Simulation summary

HfPtZn (Pnma), (110) surface by DFT-PBEsol -> γ_surf 1.79 J m⁻²
LiTmMo2O8 (No. 13), (010) slab by DFT-r2SCAN -> γ_surf 0.48 J m⁻²
SrCu4As2 (No. 166), (11-20) slab by DFT-r2SCAN -> γ_surf 0.82 J m⁻²
TaNb (Cmmm), (010) surface by DFT-r2SCAN -> γ_surf 2.38 J m⁻²
rhombohedral BiAlO3 (R3c), (0001) surface by DFT-r2SCAN -> γ_surf 1.14 J m⁻²
CaPbSnO3 (Pnma), (102) surface by DFT-r2SCAN -> γ_surf 0.50 J m⁻²
Li2MgSnS4 (No. 31), (120) slab by r2SCAN+rVV10 -> γ_surf 0.45 J m⁻²
Mg3Ga3N5 (No. 2), (010) slab by DFT-r2SCAN -> γ_surf 1.35 J m⁻²
BiRhSe (No. 198), (110) slab by DFT-r2SCAN -> γ_surf 1.05 J m⁻²
Ga3AlP4 (No. 215), (100) slab by r2SCAN+rVV10 -> γ_surf 1.38 J m⁻²
Li8As2Se (No. 166), (10-14) slab by r2SCAN+rVV10 -> γ_surf 0.67 J m⁻²
gamma''-NbNi3, (112) slab, spin-paired calculation by DFT-r2SCAN -> γ_surf 2.41 J m⁻²
CaPt3O6 (No. 65), (001) slab by DFT-r2SCAN (remark: may be polar) -> γ_surf 1.55 J m⁻²
ScPd4Au4 (No. 139), (411) slab by DFT-r2SCAN -> γ_surf 1.38 J m⁻²
Sm2MgSe4 (No. 227), (100) slab by r2SCAN+rVV10 (remark: may be polar) -> γ_surf 0.79 J m⁻²
Ti2Be2Ga (P4/mbm), (210) surface by DFT-r2SCAN -> γ_surf 2.39 J m⁻²